DFT results

With HSE06, we obtain for rhombohedral BaH2Ni3O10V2 (R-3m) a high-frequency dielectric constant of 3.81, a refractive index n of 1.95, a Δn of 0.004, an optical reflectivity at photon energies below Eg of 0.104 and an electronic polarizability of 24.1 Å³ per formula unit.

Calculations on Ag2SnTe2Se (Cmc21) with r2SCAN + spin-orbit coupling (remark: The undoped crystal's own electrons and holes change the coefficient by 10 μV/K or more up to 10¹⁹ per cm³ at 300 K, up to 10²⁰ at 600 K and up to 10²⁰ at 900 K, and the second set's often at heavier doping and lower temperature too. Those values, of which some even have their sign reversed, hang on the gap, and on giving electrons and holes the same relaxation time. r2SCAN usually makes a gap too narrow. HSE06 gives these bands a gap of 0.37 eV) yield an undoped c-axis Seebeck coefficient at 300 K of -126 μV K⁻¹, an undoped c-axis Seebeck coefficient at 600 K of -86 μV K⁻¹ and an undoped c-axis Seebeck coefficient at 900 K of -54 μV K⁻¹.